DFT results

Formula, System, Theory, Remark, "Interstitial-H binding energy (positive if bound) relative to 2 separate H_i 2.1 Å into amorphous Al₂O₃, Fermi energy at the a-Al₂O₃ CBM [eV]"
O vacancy with 2 added H atoms near the amorphous Al₂O₃/amorphous SiO₂ interface, at a depth of 1.2 Å in amorphous Al₂O₃ from interface 1, r²SCAN, one site in one model; a nearby site is lower; a lower state of another sort isn't counted; not checked against measurements, -0.23